[DFT-r2SCAN] double perovskite BiLuSr2O6: reaction energy for O2 evolution = 2.94 eV per molecule, relative mass loss Δm/m0 for the first O2 release step = 2.4 %
[DFT-r2SCAN] SrZrO3 (strontium zirconate) in Imma, orthorhombic: reaction energy for O2 evolution = 11.93 eV per molecule, relative mass loss Δm/m0 for the first O2 release step = 18.8 %
[DFT-r2SCAN] K2NiF4-type barium orthoplumbate: reaction energy for O2 evolution = 3.50 eV per molecule, relative mass loss Δm/m0 for the first O2 release step = 2.9 %
[DFT-r2SCAN] CuGd3O6 in P-1, triclinic (remark: the crystal is unstable): reaction energy for O2 evolution = 1.00 eV per molecule
[DFT-r2SCAN] CsCrO3F (cesium fluorochromate) in P-1, triclinic: reaction energy for O2 evolution = 0.57 eV per molecule, relative mass loss Δm/m0 for the first O2 release step = 1.9 %
[DFT-r2SCAN] Na2TlLuO4 in P2/m (remark: the crystal is unstable): reaction energy for O2 evolution = 2.89 eV per molecule
[DFT-r2SCAN] LiNiO2 (lithium nickel oxide) in P21/c, monoclinic, species: O2, start: crystal: reaction energy for O2 evolution = 3.26 eV per molecule, relative mass loss Δm/m0 for the first O2 release step = 4.1 %
[DFT-r2SCAN] Ca4U2O9 in Cc, species: O2: reaction energy for O2 evolution = 8.67 eV per molecule, relative mass loss Δm/m0 for the first O2 release step = 2.1 %